* Sc3MgO (#221): linear response in r2SCAN electron-phonon coupling strength 0.21
* SrGa(BO3)F2 (P-62c): HSE06 calculated energy band gap 7.18 eV